Simulation summary

Calculations on KAu2P in I-42d (-0.75% biaxial strain in the (001) plane) with B3LYP yield a calculated band-gap energy of 1.8 eV.
With HSE06, we obtain for ordered PbHg1.5Zn0.5S3 in P3m1 a calculated band-gap energy of 1.4 eV.